CuRhAl3 intermetallic (space group P3m1) / PBEsol / average volume per atom: 15 Å³/atom